Calculated properties

Formula & Symmetry & Method & Result \\
\hline
La2Rh4As3P & P-4m2 & r2SCAN meta-GGA & bulk modulus 137 GPa \\
BaMgAg & P-62m & r2SCAN meta-GGA & bulk modulus 27 GPa \\
Tl2MnPaS4 & P2/m & r2SCAN meta-GGA & theoretical band gap 0.00 eV \\
Hf2TiIr2In3 & Amm2 & r2SCAN meta-GGA & volume-normalized absorption cross section of a small nanosphere in water (400–700 nm) 12 μm²/μm³; volume-normalized absorption cross section of a small nanosphere in water (700–1350 nm) 3.5 μm²/μm³ \\